| formula | symmetry | system | method | mean electron mass [m_e] |
|---|---|---|---|---|
| orthorhombic AgHgSI | Pmma | +1.6% biaxial strain parallel to (001) | hybrid DFT (HSE06) | 0.26 |